Calculated properties

At the WC level, Li$_6$SbAs (P4/nmm) ((2,2) superlattice) (remark: doubtful) shows a m$_e$* of 0.38 m_e.

At the HSE06 hybrid DFT level, Ba5Bi2OS (P4/mmm) shows a wavenumber of the lowest-lying optical phonon at the Brillouin zone centre (negative if imaginary) of -65.95 1/cm.

According to HSE06 hybrid DFT, InAl$_3$AsSb$_3$ (Cm) (+1% (001) biaxial strain) has a lattice parameter a of 14.51 Å, a length of lattice vector b of 4.383 Å, a unit-cell parameter c of 7.480 Å, a density of 4.516 g/cc, a mean NN distance of 2.610 Å and a shortest center-to-vertex distance in the In coordination polyhedron of 2.768 Å.

At the BEEF-vdW level, the Ti-Ir-Ni-Al compound Ti$_3$Ir$_2$NiAl$_3$ (P$\bar{6}$2m) (remark: without LO-TO splitting) shows a highest phonon wavenumber at q = 0 (without LO–TO splitting) of 362 1/cm.